Be8Cd8Si16BiAs31 (P1)
functional: r2SCANh
calculated band gap: 1.8 eV

Mg8AlSn7As16 (I-4)
functional: HSEsol
calculated band gap: 0.0 eV

Cu8Be15PdGa8Te32 (P-4)
functional: HSEsol
calculated band gap: 0.2 eV

Cu16Zn7MnSn8S32 (I-4)
functional: HSE
calculated band gap: 1.3 eV

NaNd3GeS7 (P6_3)
functional: HSE
remark: 4f levels left out
calculated band gap: 2.9 eV

α-gallium monotelluride
functional: HSE
calculated band gap: 1.7 eV
lab value: band gap 1.66 eV (layered, 300 K)

Hf15SiO32 (P1)
functional: HSE
calculated band gap: 5.9 eV

Ca4Bi2O9 (P-3c1)
functional: HSE
calculated band gap: 3.1 eV

HfSe3 (P21/m)
functional: an optimally tuned hybrid with spin-orbit coupling
calculated band gap: 1.1 eV
lab value: optical gap 1.02 eV (ZrSe3 type, diffuse reflectance spectroscopy)

antimony thiophosphate (P-1)
functional: DD-RSH-CAM with r2SCAN's spin-orbit coupling
calculated band gap: 3.2 eV

SnGe26Te27 (Fm-3m)
functional: HSEsol
calculated band gap: 0.3 eV

Zr2V2C3 (C2/m)
functional: GGA-PBEsol
calculated band gap: 0.0 eV